Computed values

According to WC, Zr_Hf in Hf2Ti2AlN3 in #194 (25% Zr substitution) has a density of electronic states g(E) within roughly 0.4 eV on either side of the Fermi level of 0.285 states/eV per atom. According to PET-OMat-S (machine-learned potential), HfZrNbN3 in I4mm (remark: without LO-TO splitting) has a highest-frequency Γ mode without LO–TO splitting of 551 cm⁻¹. According to r2SCAN+D3(BJ)-ATM, a sheet of CaCdBr4 in P2/m (2 layers) has an IP of 7.74 eV. At the DFT-r2SCAN level, the (001) face of MgO (d_slab = 8.3 Å) shows an electron affinity χ of 1.20 eV. Experimentally, MgO (rocksalt, Fm-3m) has an electron affinity of 0.85 eV (300 K). At the DFT-PBEsol level, Cl_Se in K2Se in #139 (+1.5% biaxial strain in the (001) plane, 1/8 doping) shows a cell length a of 5.468 Å, a lattice constant c of 7.624 Å, an average distance from the dopant site to its 8 nearest neighbors of 3.443 Å and a relative change in volume per atom of 1.104 %. According to DFT-PBEsol, the (11-20) face of GeC5 in #156 (d_slab = 5.5 Å) has an E_vac − E_F of 4.83 eV. According to DFT-PBE, the (110) surface of rock-salt MgSe in Fm-3m (7.8 Å film) has an average nearest-neighbor distance ⟨d_NN⟩ of 2.584 Å, a slab thickness between the outermost nuclei of 6.169 Å and a minimum distance between any two atoms of 2.558 Å. At the PW91 level, the (001) face of TiO2(B) (d_slab = 6.3 Å) (remark: doubtful: it includes the strain energy of another functional's geometry) shows a surface energy σ of 0.45 J/m2. In the lab, TiO2 (rutile, P42/mnm) shows a mean surface energy of 2.2 J/m² (anhydrous surface). At the DFT-PBEsol level, C substituting for N in YInN2 in R-3m (1 in 14) shows a computed widest DOS gap near the Fermi level E_F of 1.274 eV and a computed gap between the highest occupied and lowest unoccupied levels of 0.000 eV. At the DFT-PBEsol level, the (001) face of Pd in #227 (d_slab = 4.8 Å) shows a density of electronic states g(E) within roughly 0.2 eV on either side of the Fermi level of 1.948 states/eV per atom. According to DFT-PBEsol, HgZnS2 in #156 has a volume per atom of 22.2 A^3/atom. At the PBE+D3(BJ) level, Cl_S (site 2 of 6) in NbMoS3Se in #156 (5.56% Cl substitution) shows a density of electronic states g(E) within roughly 0.4 eV on either side of the Fermi level of 0.479 states/eV per atom.